amorphous hydrogenated silicon with 10 at.% hydrogen content (simulated as H12Si108), reaction Si-H + NH3 → Si-NH2 + H2 of one molecule with one Si-H bond, at one 1.5 Å bond picked as typical, with the attacked Si bonded to H at 1.50, Si at 2.30, Si at 2.32 and Si at 2.32 Å, and the leaving H to 1 Si; r2SCAN on r2SCAN+rVV10 geometries (remark: not checked against measurements; a learned potential made the glass; other bonds change too; some cells of the glass have a lower form); pre-reactive complex energy relative to the separated reactants (free molecule and empty glass): -0.24 eV
C dangling bond (backed by three Si) with added SH near the interface of Al2O3 on 4H-SiC(0001), 1.1 Å into the 4H-SiC from interface 2, the C face, (000-1), of 4H-SiC against Al2O3; HSE06 (remark: one site in one model; the site was built around H, so may be tight; a lower structure may be missing; the passivant also bonds to other atoms; a nearby site is lower; a lower state of another sort isn't counted; its depth differs with its charge; not checked against measurements); binding energy of SH at the defect relative to a free SH radical (positive if bound), same charge 0 before and after: -0.15 eV; binding energy (positive if bound) relative to a free SH radical (Fermi level at the VBM of 4H-SiC): -0.15 eV; binding energy (positive if bound) relative to a free SH radical (Fermi level at mid-gap of 4H-SiC): -0.46 eV
zinc-blende BN, Si-vacancy pair (Si_B–V_N), charge 0, spin 1, about C3v symmetry, nucleus: N with 4 B at 1.54 to 1.57 Å, 2.8 Å from the atom with the most spin, mean of 6 alike; DD-PBE0 on HSE06 geometries; a_iso(¹⁴N): 5.65 MHz; ¹⁴N dipolar HFCC A_dip (A∥ = A_iso + 2A_dip): 1.20 MHz; local spin population from Voronoi analysis: 0.041 electrons
hydroxylated β-Ga2O3(010) surface (5.8 terminal OH nm⁻², 5.8 bridging OH nm⁻²), reaction O-InMe(dmp)* + H2O → O-In(OH)(dmp)* + CH4 (co-reactant's ligand exchange; following O-H* + InMe2(dmp) → O-InMe(dmp)* + CH4; the grafted In is bonded to two OH of the surface; dmp = 3-dimethylaminopropyl), 1.37 nm² cell; transition-state theory on r2SCAN+rVV10 (remark: this method missed its lab check on barriers; a higher saddle may lie on the way; the barrier may be largely the molecule's release from another site); log10(k/s⁻¹) from the adsorbed state at 400 °C: 2.8
gaseous Ru(allyl)(CO), name: (allyl)(carbonyl)ruthenium; binary-encounter-Bethe (BEB) theory on G0W0 levels//ωB97X-D3(BJ) (remark: not checked against measurements); total ionisation cross section σ_ion for 50 eV electrons: 17.9 Å²; total ionisation cross section σ_ion for 70 eV electrons: 18.8 Å²; total ionisation cross section σ_ion for 100 eV electrons: 18.3 Å²; total ionisation cross section σ_ion for 200 eV electrons: 14.7 Å²; total ionisation cross section σ_ion for 500 eV electrons: 8.73 Å²; total ionisation cross section σ_ion for 1000 eV electrons: 5.32 Å²
cubic BAs, As-Be pair (As_B–Be_B), in its lowest form at each charge; DD-r2SCAN (remark: not checked against measurements); V_rel (q = 0): 22.8 Å^3; min. slope of formation energy vs. (001) biaxial tensile strain across orientational variants of the defect, charge 0: -324 meV/%; biaxial strain coefficient of the defect formation energy ((001) plane, tensile positive), highest value over all orientations, charge state 0: -305 meV/%; lowest slope of formation energy vs. tensile strain among defect orientations, uniaxial stress along [110], charge 0: -170 meV/%; maximum ∂E_form/∂ε over orientations, uniaxial tension along [110] with lateral relaxation, charge state 0: -130 meV/%
orthorhombic (Pca2_1) Hf0.5Zr0.5O2(001) ferroelectric capacitor with O-terminated RuO2(100) electrodes at zero bias, 8 cation planes thick, ordered alloy, rutile RuO2 strained to fit the film, abrupt single-domain model, polarization counted from cubic fluorite, with 1/2 O removed and 1/2 N added for each outermost cation at its top interface, polarized toward the top interface; r2SCAN+rVV10 (remark: not checked against measurements; an electrode reconstructed; the film became distorted at an interface); out-of-plane electric field E_film (negative if opposed to the polarization P): -10.6 MV/cm
α-cristobalite SiO2(101) slab with single (Q3) silanols at a coverage of 4.9 nm⁻², C atom (in C12H29O4Zr; bonded to H, O and 2 C; C-O 1.46 Å, C-C 1.51 Å) of reacted Zr(OiPr)4 (turned into C12H29O4Zr (with H from the slab, on O)), coverage 0.61 per nm²; HSE06 ΔSCF on r2SCAN+rVV10 geometries (remark: its lab check passed, but had no case like this; other products may be lower); EB(C 1s) (adsorbate-free surface E_vac = 0, calibrated to one experimental line): 292.09 eV
gas-phase ligand exchange ScCl3 + Si(CH3)3(N(CH3)2) → Sc(N(CH3)2)Cl2 + SiCl(CH3)3; ωB97X-D3(BJ); Sc–Cl bond distance (reacting bond, first reactant): 2.27 Å; Mayer bond order of the reacting Sc-Cl bond in the first reactant: 1.09; Hirshfeld charge q_Sc in reactant 1: 0.70 e; separation between the Si and N atoms of the second reactant's reacting bond: 1.74 Å; MBO(Si–N) for the reacting bond in the second reactant: 1.07; silicon partial charge in reactant 2 (Hirshfeld scheme): 0.41 e
F on O's site in amorphous In-Ga-Zn oxide (In:Ga:Zn = 2:2:1), mean over sites; r²SCAN (remark: a learned potential made the glass; not checked against measurements; a lower hop is often missed; one hop doesn't show how mobile it is); smallest single-hop migration energy barrier for F at charge +1: 1.61 eV
a-In–Ga–Zn–O with cation ratio In:Ga:Zn = 1:2:1, O atom (bonded to 3 In and 1 Ga; 3.51 Å from the defect) at interstitial H (charge -1; as a hydroxyl; nearest metals Zn at 2.5 Å, Ga at 2.5 Å, Ga at 2.6 Å, Zn at 2.9 Å and Ga at 3.1 Å); LAK on r2SCAN geometries (remark: such values missed their lab check; a learned potential made the glass; it may ionize in a larger cell; metals trap two of the electrons, and in HSE06 such forms are almost never as stable as charge +1; includes a lasting rearrangement of the glass); electric quadrupole coupling constant C_Q of the O-17 nucleus: 3.22 MHz
antiferrodistortive SrTiO3, Ti-site Os (Os_Ti), net spin 2 μB at charge 0 and 1 μB at charge -1; HSE06 + one-dimensional multiphonon theory (remark: the carrier changes its orbital on the way; depends on the cell's size; may include a distortion of the host itself; such values missed their lab check badly, and real capture can be far faster); electron trapping cross-section at 300 K, direct multiphonon mechanism, trap charge 0 before capture: 4.8e-15 cm²; electron trapping cross-section at 150 K, direct multiphonon mechanism, trap charge 0 before capture: 7.2e-15 cm²; electron trapping cross-section at 450 K, direct multiphonon mechanism, trap charge 0 before capture: 3.7e-15 cm²; electron trapping coefficient at 300 K via direct multiphonon emission, trap charge state 0 prior to capture: 5.5e-08 cm³/s; apparent activation energy for thermally activated electron capture, from σn(T) near 300 K, capture at charge 0: -0.02 eV
a shorted capacitor of wurtzite Zn0.67Mg0.33O (0001) between W(110) electrodes, 8 cation planes thick, ordered alloy with zigzag chains of the rarer cation, bcc W strained to fit the film, single domain, at the interface that the polarization points toward; r2SCAN+rVV10 (remark: not checked against measurements; the electrode is strained by up to 5.7%; an interface reacted; the film reconstructed here); number of contacts from film O to electrode W, normalized by interface area: 3.7 per nm²; minimum d(O–W) across the interface (film O, electrode W): 2.04 Å; mean contact distance between the film's oxygen and the electrode's tungsten atoms: 2.07 Å; number of contacts from film Zn to electrode W, normalized by interface area: 20.8 per nm²; minimum d(Zn–W) across the interface (film Zn, electrode W): 2.61 Å; mean contact distance between the film's zinc and the electrode's tungsten atoms: 2.88 Å
non-crystalline Ga-Zn oxide of metal composition Ga:Zn = 2:1, Zn atom (bonded to 4 O; 3.88 Å from the defect) at an O vacancy with one H 2.5 Å away (charge -1; as H on metal; the missing O was bonded to 2 Ga and 2 Zn; the metals nearest to the vacant site are Zn at 1.6 Å, Ga at 2.1 Å, Ga at 2.2 Å, Zn at 2.4 Å and Ga at 3.6 Å); r²SCAN (remark: not checked against measurements; a learned potential made the glass; metals trap two of the electrons; without the cell's charged background, about 0.2 eV higher per unit of positive charge; with the core hole its sign may differ); initial-state ΔBE(Zn 1s) vs. the Zn mean in the defect-free film: -0.45 eV; initial-state chemical shift of the Zn 1s XPS binding energy from the same atom's defect-free value: 0.09 eV
a shorted capacitor of polar (Pca21) HfO2 (111) between Pd(111) electrodes, 6 cation planes thick, fcc Pd strained to fit the film, abrupt single-domain model, polarization counted from cubic fluorite; TASK on r2SCAN+rVV10 geometries (remark: the same calculation in r2SCAN+rVV10 missed its lab check; includes any change in the interface's bonding); electron barrier change ΔΦn upon polarization switching (away from the electrode minus toward it): 0.18 eV
bare GaAs(110), etch step *Ga + *AsH2 + HBr(g) → *Ga-Br + AsH3(g) (HBr turning AsH2 into AsH3; once the site has reacted with 2 HBr), 1.35 nm² cell; r2SCAN+rVV10; Ga-Br distance at the transition state (a bond that the reaction forms): 2.82 Å; As-H distance at the transition state (a bond that the reaction forms): 1.93 Å; bromine–hydrogen separation in the transition state for the bond that breaks: 1.65 Å; arsenic–gallium separation in the transition state for the bond that breaks: 2.51 Å; ν_imag(TS) (lower bound): 217 cm^-1